Calculated properties

* gas-phase dissociative electron attachment e⁻ + TiCl3(NHMe) → TiCl2(NHMe)⁻ + Cl: CCSD(T)//ωB97X-D3(BJ) (remark: not checked against measurements; some of this molecule's thresholds have a large triples correction) thermochemical threshold E_th(0 K) 3.17 eV
* the gas-phase dissociative ionization e⁻ + FeH2(CO)2 → FeH2(CO) + CO⁺ + 2 e⁻: B2GP-PLYP-D3(BJ)//ωB97X-D3(BJ) (remark: not checked against measurements; a ground state's spin is unsure) thermochemical threshold E_th(0 K) 15.67 eV
* the gas-phase ion-pair formation e⁻ + Re(OH)3 → Re(OH)2⁺ + OH⁻ + e⁻: PBE0-D3(BJ)//ωB97X-D3(BJ) (remark: not checked against measurements; includes a large, rough spin-orbit shift; a ground state's spin is unsure) thermochemical threshold E_th(0 K) 10.02 eV
* the gas-phase dissociative electron attachment e⁻ + CoCl2(PMe3) → CoCl2⁻ + PMe3: PBE0-D3(BJ)//ωB97X-D3(BJ) (remark: not checked against measurements) thermochemical threshold E_th(0 K) -0.98 eV
* polar dissociation of an isolated InFBr molecule to InBr⁺ and F⁻ by electron impact: B2GP-PLYP-D3(BJ)//ωB97X-D3(BJ) (remark: not checked against measurements) thermochemical threshold E_th(0 K) 8.54 eV
* the gas-phase dissociative ionization e⁻ + BiMe3 → BiMe2⁺ + CH3 + 2 e⁻: CCSD(T)//ωB97X-D3(BJ) (remark: not checked against measurements) thermochemical threshold E_th(0 K) 9.28 eV
* dissociative electron capture by gaseous SiCl3(OH) to form the SiCl3⁻ anion and neutral OH: ωB97M-V//ωB97X-D3(BJ) (remark: not checked against measurements) thermochemical threshold E_th(0 K) 2.53 eV
* gas-phase dissociative electron attachment e⁻ + HfEt(NMe2)3 → HfEt(NMe2)2⁻ + NMe2: PBE0-D3(BJ)//ωB97X-D3(BJ) (remark: not checked against measurements) thermochemical threshold E_th(0 K) 3.89 eV
* polar dissociation of an isolated TiCl2Br2 molecule to TiCl2Br⁺ and Br⁻ by electron impact: r2SCAN-D4//ωB97X-D3(BJ) (remark: not checked against measurements) thermochemical threshold E_th(0 K) 8.75 eV
* polar dissociation of an isolated SnFI3 molecule to SnI3⁺ and F⁻ by electron impact: PBE0-D3(BJ)//ωB97X-D3(BJ) (remark: not checked against measurements) thermochemical threshold E_th(0 K) 8.76 eV
* dissociative electron attachment to gas-phase RuCl2 yielding Cl⁻ and RuCl: CCSD(T)//ωB97X-D3(BJ) (remark: not checked against measurements) thermochemical threshold E_th(0 K) 0.53 eV
* gas-phase dissociative electron attachment e⁻ + Fe(OH)(Me-amd) → Fe(OH) + Me-amd⁻, Me-amd: N,N'-dimethylacetamidinato: r2SCAN-D4//ωB97X-D3(BJ) (remark: not checked against measurements; a ground state's spin is unsure) thermochemical threshold E_th(0 K) 2.37 eV
* gas-phase dissociative ionization e⁻ + Ir(acac)2 → Ir(acac) + acac⁺ (rearranged) + 2 e⁻, acac: acetylacetonato: PBE0-D3(BJ)//ωB97X-D3(BJ) (remark: not checked against measurements) thermochemical threshold E_th(0 K) 13.40 eV
* the gas-phase dissociative electron attachment e⁻ + GaCl(NEtMe) → Ga(NEtMe) + Cl⁻: r2SCAN-D4//ωB97X-D3(BJ) (remark: not checked against measurements) thermochemical threshold E_th(0 K) -0.90 eV
* the gas-phase dissociative ionization e⁻ + ScI → Sc + I⁺ + 2 e⁻: B2GP-PLYP-D3(BJ)//ωB97X-D3(BJ) (remark: not checked against measurements; includes a large, rough spin-orbit shift; a ground state's spin is unsure) thermochemical threshold E_th(0 K) 13.33 eV
* ion-pair production in the gas phase (e + AlH3(CO) → CO⁺ + AlH3⁻ + e): B2GP-PLYP-D3(BJ)//ωB97X-D3(BJ) (remark: not checked against measurements) thermochemical threshold E_th(0 K) 14.17 eV